Computed values

When TiAu$_4$ (I4/m, tetragonal) (+0.75% [100] uniaxial strain) is calculated with MACE-MPA-0 (machine-learned potential), the min. optical phonon freq. at Γ (imag. as negative) is 57.42 cm⁻¹.